Calculated properties

With r2SCAN, we obtain for interstitial O near the interface of SiO2 on Si0.75Ge0.25(001) strained to Si (7.0 Å into the Si0.75Ge0.25 from interface 2, bonded to 2 Si at charge 0) (remark: one site in one model; shallow levels aren't counted) a charge state stable throughout the band gap of Si₀.₇₅Ge₀.₂₅ of 0.00 e.